Computed values

| compound | space group | functional | calculated excess of the least direct gap over the band gap by G0W0 with spin-orbit coupling [eV] |
|---|---|---|---|
| TlTiSbO6 | #149 | G0W0 from r²SCAN (with r²SCAN's spin-orbit coupling added) | 0.19 |
| ZnTe | F-43m | G0W0 from r²SCAN (with r²SCAN's spin-orbit coupling added) | 0.00 |